Calculations on Tm2SiO5 in C2/c, #15 with DFT-HSE06 yield a density of 7.17 g/cm³ and an energy above competing phases of -23 meV/atom.